DFT results

crystal & space group & case & theory & energy relative to the unstrained structure [meV/atom] & half-trace of the in-plane stress tensor (compression negative) [GPa] \\
\hline
In$_4$GaAsSb$_4$ & No. 44 & +1.2% biaxial strain in the (001) plane & optPBE-vdW & 1.610 & 0.626 \\